DFT results

Calculations on cadmium-doped ZrO2 in the polar Pca2_1 phase, Cd on 6.25% of cation sites with compensating V_O on 3.12% of O sites (0 GPa, Zr30Cd2O62 quasirandom supercell, single configuration, single domain, 1-axis on the long axis, 3-axis on the polarization vector as defined from cubic fluorite) with r²SCAN (remark: not checked against measurements) yield an elastic constant C44 of 75 GPa, an elastic constant C55 of 70 GPa and an elastic constant C66 of 100 GPa.
Calculations on polar orthorhombic (Pca21) Hf0.5Zr0.5O2 with Zn on 3.12% of the cation sites and compensating vacancies on 1.56% of the O sites ((001) film at 0% biaxial strain, one quasi-random Zr16Hf15ZnO63 cell, single domain, axis 1 the long one and 3 along the polarization as counted from fluorite) with PBEsol (remark: not checked against measurements) yield an elastic constant C44 of 79 GPa, an elastic constant C55 of 79 GPa and an elastic constant C66 of 114 GPa.
With r²SCAN, we obtain for scandium-doped Hf0.5Zr0.5O2 in the polar Pca2_1 phase, Sc on 6.25% of cation sites with compensating V_O on 1.56% of O sites (biaxially strained (+1%) (111) film, one Hf15Zr15Sc2O63 special quasi-random supercell, monodomain state, direction 1 the long axis and direction 3 the polar axis, with P measured from fluorite) (remark: not checked against measurements) an elastic constant C44 of 81 GPa, an elastic constant C55 of 72 GPa and an elastic constant C66 of 110 GPa.
Calculations on HfO2:Ce (Pca2₁, Ce on 6.25% of cation sites) (biaxially strained (-3%) (111) film, one Hf30Ce2O64 special quasi-random supercell, monodomain state, direction 1 the long axis and direction 3 the polar axis, with P measured from fluorite) with r2SCAN+rVV10 (remark: not checked against measurements) yield an elastic constant C44 of 97 GPa, an elastic constant C55 of 103 GPa and an elastic constant C66 of 144 GPa.
With r²SCAN, we obtain for strontium-doped HfO2 in the polar Pca2_1 phase, Sr on 3.12% of cation sites with compensating V_O on 1.56% of O sites (biaxially strained (-3%) (001) film, one Hf31SrO63 special quasi-random supercell, monodomain state, direction 1 the long axis and direction 3 the polar axis, with P measured from fluorite) (remark: not checked against measurements) an elastic constant C44 of 99 GPa, an elastic constant C55 of 102 GPa and an elastic constant C66 of 147 GPa.
With LDA, we obtain for polar orthorhombic (Pca21) HfO2 with La on 3.12% of the cation sites, Sc on 3.12% of the cation sites and compensating vacancies on 1.56% of the O sites (stress-free, one quasi-random Hf30LaScO63 cell, single domain, axis 1 the long one and 3 along the polarization as counted from fluorite) (remark: not checked against measurements) an elastic constant C44 of 92 GPa, an elastic constant C55 of 93 GPa and an elastic constant C66 of 128 GPa.
Calculations on cobalt-doped ZrO2 in the polar Pca2_1 phase, Co on 9.38% of cation sites with compensating V_O on 4.69% of O sites (0 GPa, Zr29Co3O61 quasirandom supercell, single configuration, single domain, 1-axis on the long axis, 3-axis on the polarization vector as defined from cubic fluorite) with PBEsol (remark: not checked against measurements; the gap is narrow, which makes responses unsure) yield an elastic constant C44 of 60 GPa, an elastic constant C55 of 66 GPa and an elastic constant C66 of 85 GPa.
With r2SCAN+rVV10, we obtain for lutetium-doped Hf0.5Zr0.5O2 in the polar Pca2_1 phase, Lu on 6.25% of cation sites with compensating V_O on 1.56% of O sites (biaxially strained (0%) (111) film, one Hf15Zr15Lu2O63 special quasi-random supercell, monodomain state, direction 1 the long axis and direction 3 the polar axis, with P measured from fluorite) (remark: not checked against measurements) an elastic constant C44 of 87 GPa, an elastic constant C55 of 84 GPa and an elastic constant C66 of 120 GPa.
Calculations on magnesium-doped Hf0.5Zr0.5O2 in the polar Pca2_1 phase, Mg on 3.12% of cation sites with compensating V_O on 1.56% of O sites (biaxially strained (-2%) (111) film, one Zr16Hf15MgO63 special quasi-random supercell, monodomain state, direction 1 the long axis and direction 3 the polar axis, with P measured from fluorite) with r²SCAN (remark: not checked against measurements) yield an elastic constant C44 of 87 GPa, an elastic constant C55 of 87 GPa and an elastic constant C66 of 124 GPa.
With PBEsol, we obtain for nickel-doped ZrO2 in the polar Pca2_1 phase, Ni on 9.38% of cation sites with compensating V_O on 4.69% of O sites (0 GPa, Zr29Ni3O61 quasirandom supercell, single configuration, single domain, 1-axis on the long axis, 3-axis on the polarization vector as defined from cubic fluorite) (remark: not checked against measurements) an elastic constant C44 of 49 GPa, an elastic constant C55 of 59 GPa and an elastic constant C66 of 70 GPa.
Calculations on erbium-doped HfO2 in the polar Pca2_1 phase, Er on 6.25% of cation sites with compensating V_O on 1.56% of O sites (biaxially strained (0%) (001) film, one Hf30Er2O63 special quasi-random supercell, monodomain state, direction 1 the long axis and direction 3 the polar axis, with P measured from fluorite) with LDA (remark: not checked against measurements) yield an elastic constant C44 of 90 GPa, an elastic constant C55 of 90 GPa and an elastic constant C66 of 128 GPa.
With LDA, we obtain for N-doped Pca2₁ ZrO2 with N substituting on 3.12% of the anion sublattice and compensating O vacancies on 1.56% of O sites (monodomain (111) epilayer, biaxial strain ε∥ = +2%, Zr32O61N2 cell, longest lattice axis as 1, direction of P from the fluorite parent as 3) (remark: not checked against measurements) an elastic constant C44 of 74 GPa, an elastic constant C55 of 72 GPa and an elastic constant C66 of 103 GPa.
With r2SCAN+rVV10, we obtain for aluminum-doped Hf0.5Zr0.5O2 in the polar Pca2_1 phase, Al on 12.5% of cation sites with compensating V_O on 3.12% of O sites (biaxially strained (0%) (001) film, one Hf14Zr14Al4O62 special quasi-random supercell, monodomain state, direction 1 the long axis and direction 3 the polar axis, with P measured from fluorite) (remark: not checked against measurements; a more distorted form of the stress-free polar phase is lower; linear only in small strains) an elastic constant C44 of 77 GPa, an elastic constant C55 of 40 GPa and an elastic constant C66 of 70 GPa.
Calculations on polar orthorhombic (Pca21) HfO2 with Zr on 25% of the cation sites, with the dopants filling adjacent cation planes in turn, normal to the polar phase's a axis (stress-free, Hf24Zr8O64 cell, single domain, axis 1 the long one and 3 along the polarization as counted from fluorite) with HSE06 (remark: not checked against measurements) yield an elastic constant C44 of 98 GPa, an elastic constant C55 of 91 GPa and an elastic constant C66 of 133 GPa.
Calculations on beryllium-doped HfO2 in the polar Pca2_1 phase, Be on 3.12% of cation sites with compensating V_O on 1.56% of O sites (biaxially strained (+2%) (111) film, one Hf31BeO63 special quasi-random supercell, monodomain state, direction 1 the long axis and direction 3 the polar axis, with P measured from fluorite) with LDA (remark: not checked against measurements) yield an elastic constant C44 of 83 GPa, an elastic constant C55 of 64 GPa and an elastic constant C66 of 106 GPa.
Calculations on europium-doped Hf0.5Zr0.5O2 in the polar Pca2_1 phase, Eu on 6.25% of cation sites with compensating V_O on 1.56% of O sites (0 GPa, Hf15Zr15Eu2O63 quasirandom supercell, single configuration, single domain, 1-axis on the long axis, 3-axis on the polarization vector as defined from cubic fluorite) with LDA (remark: not checked against measurements) yield an elastic constant C44 of 85 GPa, an elastic constant C55 of 84 GPa and an elastic constant C66 of 120 GPa.
With r²SCAN, we obtain for scandium-doped HfO2 in the polar Pca2_1 phase, Sc on 6.25% of cation sites with compensating V_O on 1.56% of O sites (biaxially strained (-2%) (001) film, one Hf30Sc2O63 special quasi-random supercell, monodomain state, direction 1 the long axis and direction 3 the polar axis, with P measured from fluorite) (remark: not checked against measurements) an elastic constant C44 of 94 GPa, an elastic constant C55 of 98 GPa and an elastic constant C66 of 142 GPa.
Calculations on thulium-doped Hf0.5Zr0.5O2 in the polar Pca2_1 phase, Tm on 18.8% of cation sites with compensating V_O on 4.69% of O sites (0 GPa, Hf13Zr13Tm6O61 quasirandom supercell, single configuration, single domain, 1-axis on the long axis, 3-axis on the polarization vector as defined from cubic fluorite) with PBEsol (remark: not checked against measurements; the polar phase is strongly distorted) yield an elastic constant C44 of 66 GPa, an elastic constant C55 of 58 GPa and an elastic constant C66 of 83 GPa.
Calculations on gadolinium-doped Hf0.5Zr0.5O2 in the polar Pca2_1 phase, Gd on 12.5% of cation sites with compensating V_O on 3.12% of O sites (biaxially strained (+2%) (111) film, one Hf14Zr14Gd4O62 special quasi-random supercell, monodomain state, direction 1 the long axis and direction 3 the polar axis, with P measured from fluorite) with r²SCAN (remark: not checked against measurements; the polar phase is strongly distorted) yield an elastic constant C44 of 59 GPa, an elastic constant C55 of 34 GPa and an elastic constant C66 of 61 GPa.
Calculations on Hf0.5Zr0.5O2:C (Pca2₁, C on 12.5% of cation sites) (0 GPa, Hf14Zr14C4O64 quasirandom supercell, single configuration, single domain, 1-axis on the long axis, 3-axis on the polarization vector as defined from cubic fluorite) with r2SCAN+rVV10 (remark: not checked against measurements) yield an elastic constant C44 of 56 GPa, an elastic constant C55 of 65 GPa and an elastic constant C66 of 78 GPa.
Calculations on lead-doped ZrO2 in the polar Pca2_1 phase, Pb on 9.38% of cation sites with compensating V_O on 4.69% of O sites (0 GPa, Zr29Pb3O61 quasirandom supercell, single configuration, single domain, 1-axis on the long axis, 3-axis on the polarization vector as defined from cubic fluorite) with LDA (remark: not checked against measurements) yield an elastic constant C44 of 72 GPa, an elastic constant C55 of 72 GPa and an elastic constant C66 of 88 GPa.
Calculations on polar orthorhombic (Pca21) Hf0.25Zr0.75O2 with Sr on 3.12% of the cation sites and compensating vacancies on 1.56% of the O sites (stress-free, one quasi-random Zr24Hf7SrO63 cell, single domain, axis 1 the long one and 3 along the polarization as counted from fluorite) with LDA (remark: not checked against measurements) yield an elastic constant C44 of 85 GPa, an elastic constant C55 of 86 GPa and an elastic constant C66 of 119 GPa.
With r2SCAN+rVV10, we obtain for aluminum-doped HfO2 in the polar Pca2_1 phase, Al on 6.25% of cation sites with compensating V_O on 1.56% of O sites (biaxially strained (-3%) (001) film, one Hf30Al2O63 special quasi-random supercell, monodomain state, direction 1 the long axis and direction 3 the polar axis, with P measured from fluorite) (remark: not checked against measurements) an elastic constant C44 of 83 GPa, an elastic constant C55 of 88 GPa and an elastic constant C66 of 138 GPa.
Calculations on gadolinium-doped HfO2 in the polar Pca2_1 phase, Gd on 6.25% of cation sites with compensating V_O on 1.56% of O sites (biaxially strained (0%) (001) film, one Hf30Gd2O63 special quasi-random supercell, monodomain state, direction 1 the long axis and direction 3 the polar axis, with P measured from fluorite) with r2SCAN+rVV10 (remark: not checked against measurements) yield an elastic constant C44 of 92 GPa, an elastic constant C55 of 86 GPa and an elastic constant C66 of 124 GPa.
Calculations on polar Pca2₁ orthorhombic Hf0.5Zr0.5O2 (biaxially strained (-1%) (001) film, one Hf16Zr16O64 special quasi-random supercell, monodomain state, direction 1 the long axis and direction 3 the polar axis, with P measured from fluorite) with PBEsol (remark: not checked against measurements) yield an elastic constant C44 of 88 GPa, an elastic constant C55 of 95 GPa and an elastic constant C66 of 137 GPa.
Calculations on polar orthorhombic (Pca21) Hf0.5Zr0.5O2 with Nb on 12.5% of the cation sites and compensating vacancies on 3.12% of the cation sites (stress-free, one quasi-random Zr14Hf13Nb4O64 cell, single domain, axis 1 the long one and 3 along the polarization as counted from fluorite) with PBEsol (remark: not checked against measurements) yield an elastic constant C44 of 74 GPa, an elastic constant C55 of 79 GPa and an elastic constant C66 of 116 GPa.
Calculations on barium-doped Hf0.5Zr0.5O2 in the polar Pca2_1 phase, Ba on 3.12% of cation sites with compensating V_O on 1.56% of O sites (biaxially strained (-3%) (001) film, one Zr16Hf15BaO63 special quasi-random supercell, monodomain state, direction 1 the long axis and direction 3 the polar axis, with P measured from fluorite) with r2SCAN+rVV10 (remark: not checked against measurements) yield an elastic constant C44 of 95 GPa, an elastic constant C55 of 102 GPa and an elastic constant C66 of 145 GPa.
Calculations on lanthanum-doped Hf0.5Zr0.5O2 in the polar Pca2_1 phase, La on 6.25% of cation sites with compensating V_O on 1.56% of O sites (biaxially strained (0%) (001) film, one Hf15Zr15La2O63 special quasi-random supercell, monodomain state, direction 1 the long axis and direction 3 the polar axis, with P measured from fluorite) with PBEsol (remark: not checked against measurements) yield an elastic constant C44 of 81 GPa, an elastic constant C55 of 76 GPa and an elastic constant C66 of 108 GPa.
Calculations on O-deficient orthorhombic Pca2_1 HfO2 with uncompensated vacancies on 3.12% of the O sites (monodomain (001) epilayer, biaxial strain ε∥ = -2%, Hf32O62 cell, longest lattice axis as 1, direction of P from the fluorite parent as 3) with PBEsol (remark: not checked against measurements) yield an elastic constant C44 of 93 GPa, an elastic constant C55 of 102 GPa and an elastic constant C66 of 150 GPa.
With LDA, we obtain for aluminum-doped Hf0.5Zr0.5O2 in the polar Pca2_1 phase, Al on 6.25% of cation sites with compensating V_O on 1.56% of O sites (biaxially strained (-2%) (001) film, one Hf15Zr15Al2O63 special quasi-random supercell, monodomain state, direction 1 the long axis and direction 3 the polar axis, with P measured from fluorite) (remark: not checked against measurements) an elastic constant C44 of 76 GPa, an elastic constant C55 of 82 GPa and an elastic constant C66 of 127 GPa.
With r2SCAN+rVV10, we obtain for gadolinium-doped HfO2 in the polar Pca2_1 phase, Gd on 12.5% of cation sites with compensating V_O on 3.12% of O sites (0 GPa, Hf28Gd4O62 quasirandom supercell, single configuration, single domain, 1-axis on the long axis, 3-axis on the polarization vector as defined from cubic fluorite) (remark: not checked against measurements) an elastic constant C44 of 80 GPa, an elastic constant C55 of 59 GPa and an elastic constant C66 of 106 GPa.
With PBEsol, we obtain for polar orthorhombic (Pca21) HfO2 with Lu on 6.25% of the cation sites and Ta on 6.25% of the cation sites (stress-free, one quasi-random Hf28Lu2Ta2O64 cell, single domain, axis 1 the long one and 3 along the polarization as counted from fluorite) (remark: not checked against measurements) an elastic constant C44 of 89 GPa, an elastic constant C55 of 90 GPa and an elastic constant C66 of 131 GPa.